NaCl-type ThGe, (100) surface
functional: r²SCAN
work function φ: 3.9 eV

LiPdSb in P63/mmc, (10-13) surface
functional: PBEsol
work function φ: 4.0 eV

intermetallic Hf<sub>4</sub>PdAg in P4/mmm, (103) surface
functional: PBEsol
work function φ: 4.1 eV

L12 YIn<sub>3</sub>, (211) surface
functional: r²SCAN
work function φ: 3.8 eV

Pr<sub>3</sub>Cu<sub>4</sub>Si<sub>4</sub> (praseodymium copper silicide) in Immm, (121) surface
functional: r²SCAN
work function φ: 3.7 eV

tetragonal LaC<sub>2</sub>, (110) surface
functional: r2SCAN+rVV10
work function φ: 2.3 eV

BiPtS (bismuth platinum sulfide) in P2<sub>1</sub>3, (100) surface
functional: r²SCAN
work function φ: 4.6 eV

intermetallic Ti<sub>3</sub>Pd<sub>7</sub> in C2/m, (40-1) surface
functional: r²SCAN
work function φ: 4.0 eV

FeSi-type MnSi, (201) surface
functional: r²SCAN
work function φ: 4.5 eV

HfZrO in P21/c, (12-2) surface
functional: r²SCAN
work function φ: 3.4 eV

Nd<sub>2</sub>Nb<sub>3</sub>Si<sub>4</sub> (neodymium niobium silicide) in Pnma, (101) surface
functional: r²SCAN
work function φ: 3.2 eV

Zr3C2Bi in P63/mmc, (0001) surface
functional: r²SCAN
work function φ: 4.7 eV